First-principles data

## a single Ni adatom on W(110) under 3% of biaxial tension
r2SCAN+rVV10 results
minimum adatom–W distance in the ground-state adsorption geometry: 2.39 Å
perpendicular height over the clean surface's highest atom, in the most favorable site: 1.69 Å
Bader partial charge at the energetically preferred site: -0.42 e
adatom spin moment magnitude (Hirshfeld) at the preferred adsorption site: 0.49 μB

## a single Al adatom on bare WC(0001), ending in W
r2SCAN+rVV10 results
closest W separation at the diffusion saddle point (lowest-barrier hop): 2.59 Å
z_TS − z_top(clean) for the lowest-barrier hop: 2.11 Å
Bader charge at the saddle point for the most favorable hop: 0.44 e
magnitude of the adatom's Hirshfeld spin moment at the transition state of the lowest-barrier hop: 0.29 μB